Calculated properties

- Ni₂Se₃ [R-3c], (10-11) surface, 7.5 Å film: HISS (remark: doubtful: it includes the strain energy of another functional's geometry) specific surface energy 0.58 J/m²